Simulation summary

Compound & Space group & Functional & Result \\
\hline
BaLaNi2 & Amm2 & r2SCAN meta-GGA & orbital-resolved DOS at E_F for Ba 5d (eV⁻¹ per Ba atom) 0.83; orbital-resolved DOS at E_F for La 5d (eV⁻¹ per La atom) 1.07; orbital-resolved DOS at E_F for La 4f (eV⁻¹ per La atom) 0.078; orbital-resolved DOS at E_F for Ni 3d (eV⁻¹ per Ni atom) 0.60 \\
hexagonal NiCe3SiS7 & P63 & r2SCAN meta-GGA & orbital-resolved DOS at E_F for Ce 5d (eV⁻¹ per Ce atom) 0.091; orbital-resolved DOS at E_F for Ce 4f (eV⁻¹ per Ce atom) 1.02; orbital-resolved DOS at E_F for Ni 3d (eV⁻¹ per Ni atom) 0.88; orbital-resolved DOS at E_F for Si 3p (eV⁻¹ per Si atom) 0.006; orbital-resolved DOS at E_F for S 3p (eV⁻¹ per S atom) 0.054 \\
orthorhombic intermetallic Ca2Ga3Al & Fmmm & r2SCAN meta-GGA & orbital-resolved DOS at E_F for Ca 3d (eV⁻¹ per Ca atom) 0.42; orbital-resolved DOS at E_F for Ga 4s (eV⁻¹ per Ga atom) 0.005; orbital-resolved DOS at E_F for Ga 4p (eV⁻¹ per Ga atom) 0.46; orbital-resolved DOS at E_F for Al 3p (eV⁻¹ per Al atom) 0.43 \\
tetragonal manganese iron germanide Mn2FeGe & P4/mmm & r2SCAN meta-GGA & orbital-resolved DOS at E_F for Mn 3d (eV⁻¹ per Mn atom) 0.54; orbital-resolved DOS at E_F for Fe 3d (eV⁻¹ per Fe atom) 0.73; orbital-resolved DOS at E_F for Ge 4s (eV⁻¹ per Ge atom) 0.033; orbital-resolved DOS at E_F for Ge 4p (eV⁻¹ per Ge atom) 0.30 \\